DFT results

## wurtzite GaN, H interstitial defect complexed with P at the N position, charge 0, spin 1/2, about Cs symmetry, nucleus: Ga with 4 N at 1.95 to 1.97 Å and 1 H at 2.22 Å, 2.22 Å from the atom with the most spin, mean of 2 alike
PBEsol on HSE06 geometries results
remark: this charge is never the stable one
⁶⁹Ga quadrupole coupling constant: 4.24 MHz
net unpaired spin inside the atomic Voronoi polyhedron: 0.011 electrons